{"formula": "Sc3Ni3Zn", "sg": "Cmcm", "xc": "anisotropic Eliashberg theory in r2SCAN", "anisotropic Eliashberg Tc (r2SCAN, with any spin-orbit correction) [K]": 0.0}
{"formula": "ScTi4N5", "sg": "R-3m", "case": "spin-orbit: if heavy", "xc": "anisotropic Eliashberg theory in r2SCAN", "anisotropic Eliashberg Tc (r2SCAN, with any spin-orbit correction) [K]": 8.6}
{"formula": "Ag3SiS4", "sg": "I-42m", "xc": "anisotropic Eliashberg theory in r2SCAN", "anisotropic Eliashberg Tc (r2SCAN, with any spin-orbit correction) [K]": 3.6}
{"formula": "Sc2Ni3Be", "sg": "R-3m", "case": "spin-orbit: if heavy", "xc": "anisotropic Eliashberg theory in r2SCAN", "anisotropic Eliashberg Tc (r2SCAN, with any spin-orbit correction) [K]": 0.1}